GAM run on 4H-Ag, substitutional molybdenum impurity (MoAg) (site 1 of 2), site fraction 1/36 (remark: doubtful) finished: total spin moment per cell = 0.002 μB, max. atomic spin moment ms = 0.001 μB
WC run on rock-salt MgO, substitutional niobium on the magnesium site (NbMg), with 12.5% niobium finished: total spin moment per cell = 3 μB, max. atomic spin moment ms = 1.739 μB